[HSE06 (relaxed in HSE06)] amorphous indium gallium zinc oxide (In:Ga:Zn = 1:2:1 in atomic ratio) with interstitial oxygen, at a site where it rests at charge 0 as a peroxide ion, with O bonded to Zn at 2.03 Å, In at 2.17 Å, and O bonded to In at 2.18 Å, In at 2.25 Å, In at 2.52 Å (remark: a learned potential made the glass; not checked against measurements, and a related check on crystals missed; the RPA puts such levels lower in energy; one site in one model): (0/2-) CTL below the CBM = 1.46 eV